Simulation summary

| Formula | Symmetry | Method | Result |
|---|---|---|---|
| BaMg5 | No. 191 | r2SCAN | V/N 29 Å³ per atom |
| PdCuH2 | No. 123 | r2SCAN | crystallographic density Dx 8.96 g/cc; energy relative to competing phases 110 meV per atom; cohesion energy 3.13 eV atom⁻¹; DOS at EF 0.19 per eV per atom |